Calculated properties

| formula | space group | functional | E<sub>f</sub> [eV atom⁻¹] |
|---|---|---|---|
| ZnZrN2 | I41/amd | PBEsol | -0.98 |